| crystal | space group | case | method | remark | result |
|---|---|---|---|---|---|
| tetragonal Ni$_4$PtFe$_3$ | I4/mmm, no. 139 | neutral Pt vacancy defect (v$_{\mathrm{Pt}}$), 32-site supercell | r2SCAN+rVV10 | - | density of states within about 0.4 eV of the Fermi level 0.600 states/eV per atom; spin polarisation near the Fermi level -52.85 %; net spin moment of the cell 49.12 μB; largest spin moment on one atom 3.211 μB |
| cubic RuZrSb | F-43m, no. 216 | Pb substituting for Sb (Pb$_{\mathrm{Sb}}$), 25% Pb doping | HSE06 | - | density of states within about 0.4 eV of the Fermi level 0.954 states/eV per atom |
| tetragonal triuranium silicide | I4/mcm, no. 140 | Ge substituting for Si (Ge$_{\mathrm{Si}}$), 25% Ge doping | PBEsol | - | density of states within about 0.4 eV of the Fermi level 2.194 states/eV per atom |
| Mg2Pd4In3 | P-3m1 | Ni substituting for Pd (14-fold site), 1 in 16 | HSE06 | - | density of states within about 0.4 eV of the Fermi level 0.292 states/eV per atom |
| orthorhombic TaBa$_2$As$_3$ | Cmcm, no. 63 | - | SG4 | - | density of states within about 0.4 eV of the Fermi level 0.259 states/eV per atom |
| tetragonal Ir$_2$MnHf$_3$ | P4/mmm, no. 123 | neutral Mn vacancy defect (v$_{\mathrm{Mn}}$), 24-site supercell | HSE03 | - | density of states within about 0.4 eV of the Fermi level 0.380 states/eV per atom |
| SrPdAuAsBi | P4/nmm | - | r2SCAN | - | density of states within about 0.4 eV of the Fermi level 0.415 states/eV per atom |
| tetragonal Rh$_5$FeTi$_2$B$_2$ | P4/mbm, no. 127 | Cu substituting for Rh (Cu$_{\mathrm{Rh}}$) (14-fold site), 1 of 20 replaced | PBEsol | - | density of states within about 0.4 eV of the Fermi level 0.753 states/eV per atom; spin polarisation near the Fermi level -30.20 %; net spin moment of the cell 14.81 μB; largest spin moment on one atom 3.074 μB |
| tetragonal InIr$_2$Mg | P4/mmm, no. 123 | neutral H interstitial (H$_{\mathrm{i}}$), 32-site supercell | PBEsol | - | density of states within about 0.4 eV of the Fermi level 0.311 states/eV per atom |
| cubic Mn$_4$MoV | F-43m, no. 216 | neutral vanadium-on-Mo antisite, 24-site supercell | r2SCAN | - | density of states within about 0.4 eV of the Fermi level 1.354 states/eV per atom |
| tetragonal Pd$_2$Nb$_3$ | I4/mmm, no. 139 | neutral O interstitial (O$_{\mathrm{i}}$), 25-site supercell | HSEsol | - | density of states within about 0.4 eV of the Fermi level 0.560 states/eV per atom |
| tetragonal Au$_6$Mg | P4/mmm, no. 123 | In substituting for Au (In$_{\mathrm{Au}}$) (8-fold site), 1 of 24 replaced | HSE06 | - | density of states within about 0.4 eV of the Fermi level 0.255 states/eV per atom |
| monoclinic MoTa$_2$Zr$_2$C$_5$ | C2/m, no. 12 | N substituting for C (N$_{\mathrm{C}}$) (next to 6 Ta), 1 of 15 replaced | HSE06 | - | density of states within about 0.4 eV of the Fermi level 0.167 states/eV per atom |
| monoclinic ZnAg$_2$CaF$_8$ | C2/m, no. 12 | - | LDA | - | density of states within about 0.4 eV of the Fermi level 0.408 states/eV per atom |
| orthorhombic Ta$_7$GeCo$_4$ | Imma, no. 74 | far configuration | PBEsol | doubtful: the average over energy may be far from the value at the Fermi level itself, and can even change the other way | density of states within about 0.4 eV of the Fermi level 0.903 states/eV per atom |
| rhombohedral YLaSbTe | R3m, no. 160 | Mn substituting for Sb (Mn$_{\mathrm{Sb}}$), 1 of 7 replaced | HSE06 | - | density of states within about 0.4 eV of the Fermi level 0.395 states/eV per atom |